First-principles data

r²SCAN run on Al2K2Se3S (P1) finished: onset of strong absorption (10 per μm) = 4.474 eV, reflectance at 589 nm = 12.64 %, refractive index at 589 nm = 2.104, extinction coefficient at 589 nm = 0.000, refractive index at 193 nm = 2.615, extinction coefficient at 193 nm = 1.381
DSH run on Te2SeSO8 (Cm) finished: onset of strong absorption (10 per μm) = 5.226 eV, reflectance at 589 nm = 10.99 %, refractive index at 589 nm = 1.992, extinction coefficient at 589 nm = 0.000, refractive index at 193 nm = 2.285, extinction coefficient at 193 nm = 0.881
r²SCAN run on Al4CdAsP3S (Pm) finished: onset of strong absorption (10 per μm) = 3.523 eV, reflectance at 589 nm = 24.34 %, refractive index at 589 nm = 2.948, extinction coefficient at 589 nm = 0.000, refractive index at 193 nm = 1.733, extinction coefficient at 193 nm = 2.629
M06-SX run on Sn4Se3S (Cm) finished: onset of strong absorption (10 per μm) = 1.646 eV, reflectance at 589 nm = 53.66 %, refractive index at 589 nm = 5.689, extinction coefficient at 589 nm = 2.090, refractive index at 193 nm = 1.038, extinction coefficient at 193 nm = 2.292
GGA-PBEsol run on MgGe2O3 (C2/m) finished: onset of strong absorption (10 per μm) = 2.653 eV, reflectance at 589 nm = 20.76 %, refractive index at 589 nm = 2.674, extinction coefficient at 589 nm = 0.007, refractive index at 193 nm = 1.910, extinction coefficient at 193 nm = 1.175
GGA-PBEsol run on HgAg2SiSe2Te2 (Aem2) finished: onset of strong absorption (10 per μm) = 1.385 eV, reflectance at 589 nm = 34.13 %, extinction coefficient at 589 nm = 1.357, refractive index at 193 nm = 1.685, extinction coefficient at 193 nm = 1.942
GGA-PBEsol run on Si4As3NO2 (P1) finished: onset of strong absorption (10 per μm) = 2.318 eV, reflectance at 589 nm = 30.68 %, refractive index at 589 nm = 3.447, extinction coefficient at 589 nm = 0.339, refractive index at 193 nm = 1.735, extinction coefficient at 193 nm = 1.946
r²SCAN run on InAl2Cu4BS8 (C2) finished: onset of strong absorption (10 per μm) = 2.759 eV, reflectance at 589 nm = 24.72 %, refractive index at 589 nm = 2.975, extinction coefficient at 589 nm = 0.083, refractive index at 193 nm = 2.613, extinction coefficient at 193 nm = 1.607
HSE run on Au4CsRbAs2 (F222) finished: onset of strong absorption (10 per μm) = 1.872 eV, reflectance at 589 nm = 47.34 %, extinction coefficient at 589 nm = 1.955, refractive index at 193 nm = 1.429, extinction coefficient at 193 nm = 1.049
mBJ run on LiGaS2 (lithium thiogallate) (I-42d) finished: onset of strong absorption (10 per μm) = 4.890 eV, reflectance at 589 nm = 12.79 %, refractive index at 589 nm = 2.113, extinction coefficient at 589 nm = 0.000, refractive index at 193 nm = 2.724, extinction coefficient at 193 nm = 1.148
HSE06+D3(BJ) run on CuNCO (P21/m) finished: onset of strong absorption (10 per μm) = 3.908 eV, reflectance at 589 nm = 15.23 %, refractive index at 589 nm = 2.280, extinction coefficient at 589 nm = 0.000, refractive index at 193 nm = 1.718, extinction coefficient at 193 nm = 1.424
mBJ run on MgGa2GeN4 (Amm2) finished: onset of strong absorption (10 per μm) = 4.318 eV, reflectance at 589 nm = 14.57 %, refractive index at 589 nm = 2.233, extinction coefficient at 589 nm = 0.064, refractive index at 193 nm = 2.657, extinction coefficient at 193 nm = 0.492